{"compound": "MgHfN2", "space_group": "R-3m", "system": "(10-10) surface, 4.6 Å thick", "method": "DFT (PBEsol)", "surface energy per unit area [J m⁻²]": 3.25}
{"compound": "Cu2In", "space_group": "Cmcm", "system": "(001) surface, 8.5 Å film", "method": "MACE-MPA-0 (machine-learned potential)", "surface energy per unit area [J m⁻²]": 0.78}
{"compound": "TiTa2Ru4Al", "space_group": "P4/mmm", "system": "(110) surface, 8.7 Å thick", "method": "r2SCAN meta-GGA", "surface energy per unit area [J m⁻²]": 2.47}
{"compound": "HfTa4Si3", "space_group": "I4/mcm", "system": "(100) surface, 10.0 Å film", "method": "WC", "remark": "doubtful: it includes the strain energy of another functional's geometry", "surface energy per unit area [J m⁻²]": 2.79}